Computed values

The reaction Si-CH3 + H2S → Si-SH + CH4 of one molecule with one Si-CH3 bond in amorphous SiC:H with a hydrogen content of 42 at.% (simulation cell Si<sub>40</sub>C<sub>44</sub>H<sub>60</sub>) (at one 1.86 Å bond picked as typical, with the attacked Si bonded to 4 C, and the leaving C to 3 H and 1 Si at angles of 107°, 113° and 114° to the bond) was studied in PBE0-D3(BJ) on r²SCAN+rVV10 geometries (remark: the glass is a bond-switching model), where its calculated Γ-point band gap of the cell before the molecule is introduced equals 4.35 eV, its calculated E<sub>g</sub>(Γ) of the cell in the reactant complex equals 4.36 eV and its calculated cell bandgap at the Γ point after the reaction equals 4.38 eV.